Simulation summary

| formula | symmetry | theory | bulk modulus K [GPa] |
|---|---|---|---|
| SnGe2SiO8 | Pmmm | MACE-MPA-0+D3(BJ) (machine-learned potential) | 219 |
| Li2BiVO6 (lithium bismuth vanadium oxide) | R3 | PET-MAD-S 1.6+D3(BJ) (machine-learned potential) | 115 |
| L12 LuGa3 | - | MACE-MPA-0 (machine-learned potential) | 71 |
| Hf2W5N7 (hafnium tungsten nitride) | C2/m | PET-OMAD-S (machine-learned potential) | 305 |